Formula	System	Method	Remark	Site-to-site standard deviation of the vertical transition level (+1 → 0) relative to the valence band maximum [eV]
a-N57.14Si42.86	Cr_Si defect	HSE	this method missed its lab check in oxides; a learned potential made the glass	1.01